DFT results

| Formula | Symmetry | System | Method | Remark | Principal component of A(¹⁴N) with the smallest absolute value [MHz] | Intermediate-magnitude principal value of the ¹⁴N hyperfine tensor [MHz] | Largest-magnitude principal value of the ¹⁴N hyperfine tensor [MHz] | Core spin-polarisation contribution to the ¹⁴N Fermi contact term [MHz] |
|---|---|---|---|---|---|---|---|---|
| hexagonal lanthanum sesquioxide | - | pair made of N incorporated on the O sublattice and N incorporated on the O sublattice, charge +2, spin 1, on the O site with 6 La at a mean 2.73 Å and the O site with 4 La at a mean 2.39 Å, about Cs symmetry, nucleus: N with 1 N at 1.26 Å and 3 La at 2.46 to 2.61 Å, part of the defect, 1.26 Å from the atom with the most spin | HSE06 | - | -12.6 | 17.2 | 20.7 | -20.4 |
| wurtzite GaN | P63mc | Li on Ga's site next to O on N's site, charge 0, spin 1/2, about Cs symmetry, nucleus: N with 4 Ga at 1.95 to 1.96 Å, 2.99 Å from the atom with the most spin, mean of 2 alike | HSE06 | - | 1.41 | 1.45 | 9.01 | -2.42 |
| wurtzite aluminium nitride | P63mc | pair made of a N interstitial and Sc incorporated on the Al sublattice, charge +2, spin 1/2, about Cs symmetry, nucleus: N with 1 N at 1.18 Å, 1 Al at 1.93 Å and 1 Sc at 2.34 Å, part of the defect and with the most spin, mean of 2 alike | HSE06 | - | -7.76 | -7.91 | 61.8 | -22.3 |
| Si2N2O | Cmc21 | Ni on Si's site, charge 0, spin 2, about C1 symmetry, nucleus: N with 2 Si at 1.75 to 1.76 Å and 1 Ni at 1.90 Å, 1.9 Å from the atom with the most spin | HSE06 | - | 4.57 | 9.97 | 31.0 | -10.1 |
| zinc-blende boron nitride | - | pair made of a B vacancy and O incorporated on the N sublattice, charge 0, spin 1, about C3v symmetry, nucleus: N with 3 B at 1.51 to 1.52 Å, with the most spin, mean of 3 alike | HSE06 | - | 11.3 | 11.7 | 54.8 | -14.3 |
| baddeleyite-type hafnium(IV) oxide | - | pair made of interstitial N and Ti incorporated on the Hf sublattice, charge +2, spin 1/2, about C1 symmetry, nucleus: N with 2 O at 1.35 to 1.36 Å, 3 Hf at 2.43 to 2.93 Å and 1 Ti at 2.59 Å, part of the defect and with the most spin | HSE06 | - | 1.61 | 3.38 | 131 | -42.2 |
| wurtzite zinc monoxide | - | pair made of N incorporated on the O sublattice and Cu incorporated on the Zn sublattice, charge -1, spin 1/2, about C3v symmetry, nucleus: N with 1 Cu at 1.87 Å and 3 Zn at 1.92 Å, part of the defect, 1.87 Å from the atom with the most spin | HSE06 | - | 11.2 | 11.2 | 37.8 | -8.52 |
| rutile germanium(IV) oxide | - | pair made of N incorporated on the O sublattice and N incorporated on the O sublattice, charge +1, spin 1/2, about C1 symmetry, nucleus: N with 1 N at 1.44 Å and 3 Ge at 1.92 to 2.08 Å, part of the defect, 1.44 Å from the atom with the most spin | HSE06 | this charge is never the stable one | -7.37 | -8.37 | 11.9 | -5.13 |